Q: What does r²SCAN give for Si on Ge's site next to interstitial H in diamond-cubic Ge (space group Fd-3m) (at the measured lattice, charge +1, C3v symmetry, atom: the defect's H, with 1 Si and 1 Ge as neighbours)?
A: The on-site IFC along the stiffest principal axis (rest of the lattice fixed) is 14.1 eV/Å², the intermediate principal value of the onsite force-constant tensor Φ_ii (all other atoms clamped) is 0.46 eV/Å², the minimum principal value of the onsite force-constant tensor Φ_ii (all other atoms clamped) is 0.46 eV/Å² and the H − D isotopic difference in harmonic zero-point vibrational energy (ZPVE) is 48 meV.

Task: estimate the r²SCAN result for Hf on Si's site next to interstitial O in α-quartz SiO2 (space group P3221) (charge 0, C1 symmetry, atom: the defect's O, with 1 O and 1 Hf as neighbours).
Answer: on-site IFC along the stiffest principal axis (rest of the lattice fixed) 24.9 eV/Å², intermediate principal value of the onsite force-constant tensor Φ_ii (all other atoms clamped) 16.8 eV/Å² and minimum principal value of the onsite force-constant tensor Φ_ii (all other atoms clamped) 1.50 eV/Å²

Task: estimate the r²SCAN result for a Li atom occupying a Ga lattice site (LiGa) in alpha-GaN (charge 0, Cs but nearly C3v symmetry, atom: the defect's Li, with 4 N as neighbours).
Answer: on-site IFC along the stiffest principal axis (rest of the lattice fixed) 5.78 eV/Å², intermediate principal value of the onsite force-constant tensor Φ_ii (all other atoms clamped) 3.94 eV/Å² and minimum principal value of the onsite force-constant tensor Φ_ii (all other atoms clamped) 2.63 eV/Å²

Task: estimate the r²SCAN result for the complex formed by a substitutional N dopant and a substitutional Ge dopant (NSi–GeSi) in diamond cubic Si (space group Fd-3m) (charge 0, C3v symmetry, atom: the defect's N, with 3 Si as neighbours).
Answer: on-site IFC along the stiffest principal axis (rest of the lattice fixed) 18.3 eV/Å², intermediate principal value of the onsite force-constant tensor Φ_ii (all other atoms clamped) 17.9 eV/Å² and minimum principal value of the onsite force-constant tensor Φ_ii (all other atoms clamped) 5.00 eV/Å²

Task: estimate the r²SCAN result for the complex formed by a N atom occupying an O lattice site and a N atom occupying an O lattice site (NO–NO) in ZnGaInO4 (space group P2/m) (Ga and Zn ordered in rows, charge +3, C1 symmetry, atom: one of the defect's two N, with 1 N and 1 In as neighbours) (remark: further local modes may be missing).
Answer: on-site IFC along the stiffest principal axis (rest of the lattice fixed) 94.6 eV/Å², intermediate principal value of the onsite force-constant tensor Φ_ii (all other atoms clamped) 6.93 eV/Å² and minimum principal value of the onsite force-constant tensor Φ_ii (all other atoms clamped) 3.28 eV/Å²

Task: estimate the r²SCAN result for the complex formed by O in an interstitial position and an O atom occupying a N lattice site (O_{i}–O_{N}) in beta-Si3N4 (space group P63/m) (charge 0, Cs symmetry, atom: the defect's O with the longer distance to its nearest Si, with 2 Si as neighbours).
Answer: on-site IFC along the stiffest principal axis (rest of the lattice fixed) 44.1 eV/Å², intermediate principal value of the onsite force-constant tensor Φ_ii (all other atoms clamped) 16.0 eV/Å² and minimum principal value of the onsite force-constant tensor Φ_ii (all other atoms clamped) 7.71 eV/Å²

Task: estimate the r²SCAN result for B on Si's site next to Cl on C's site in 4H-SiC (space group P63mc) (4H polytype, charge 0, C1 symmetry, atom: the defect's B, with 3 C as neighbours).
Answer: on-site IFC along the stiffest principal axis (rest of the lattice fixed) 22.6 eV/Å², intermediate principal value of the onsite force-constant tensor Φ_ii (all other atoms clamped) 21.3 eV/Å² and minimum principal value of the onsite force-constant tensor Φ_ii (all other atoms clamped) 12.0 eV/Å²

Task: estimate the r²SCAN result for the complex formed by H in an interstitial position and an Al atom occupying a Ga lattice site (H_{i}–Al_{Ga}) in beta-Ga2O3 (space group C2/m) (charge +1, at a 6-fold site of Ga, Cs symmetry, atom: the defect's Al, with 6 O as neighbours).
Answer: on-site IFC along the stiffest principal axis (rest of the lattice fixed) 19.1 eV/Å², intermediate principal value of the onsite force-constant tensor Φ_ii (all other atoms clamped) 17.8 eV/Å² and minimum principal value of the onsite force-constant tensor Φ_ii (all other atoms clamped) 15.9 eV/Å²

Task: estimate the r²SCAN result for the complex formed by N in an interstitial position and a Si atom occupying a Hf lattice site (N_{i}–Si_{Hf}) in monoclinic HfO2 (space group P21/c) (charge +2, C1 symmetry, atom: the defect's Si, with 4 O and 1 N as neighbours).
Answer: on-site IFC along the stiffest principal axis (rest of the lattice fixed) 47.5 eV/Å², intermediate principal value of the onsite force-constant tensor Φ_ii (all other atoms clamped) 39.1 eV/Å² and minimum principal value of the onsite force-constant tensor Φ_ii (all other atoms clamped) 22.5 eV/Å²

Task: estimate the r²SCAN result for a Mg atom occupying a Zn lattice site (MgZn) in B4 ZnO (charge 0, C3v symmetry, atom: the defect's Mg, with 4 O as neighbours).
Answer: on-site IFC along the stiffest principal axis (rest of the lattice fixed) 14.3 eV/Å², intermediate principal value of the onsite force-constant tensor Φ_ii (all other atoms clamped) 14.2 eV/Å² and minimum principal value of the onsite force-constant tensor Φ_ii (all other atoms clamped) 13.0 eV/Å²

Q: What does r²SCAN give for the complex formed by a N atom occupying an O lattice site and a Ga atom occupying an In lattice site (NO–GaIn) in bixbyite In2O3 (space group Ia-3) (charge -1, C1 symmetry, atom: the defect's N, with 1 Ga and 3 In as neighbours)?
A: The on-site IFC along the stiffest principal axis (rest of the lattice fixed) is 22.2 eV/Å², the intermediate principal value of the onsite force-constant tensor Φ_ii (all other atoms clamped) is 14.3 eV/Å² and the minimum principal value of the onsite force-constant tensor Φ_ii (all other atoms clamped) is 13.1 eV/Å².

Q: What does r²SCAN give for interstitial H in anatase TiO2 (space group I41/amd) (charge +1, Cs symmetry, atom: the defect's H, with 1 O as neighbours)?
A: The on-site IFC along the stiffest principal axis (rest of the lattice fixed) is 44.7 eV/Å², the intermediate principal value of the onsite force-constant tensor Φ_ii (all other atoms clamped) is 2.97 eV/Å², the minimum principal value of the onsite force-constant tensor Φ_ii (all other atoms clamped) is 2.01 eV/Å² and the H − D isotopic difference in harmonic zero-point vibrational energy (ZPVE) is 90 meV.